{"compound": "Ga2In4Sr3", "space_group": "C2/m, #12", "method": "DFT (r2SCAN)", "shortest interatomic contact [Å]": 2.739}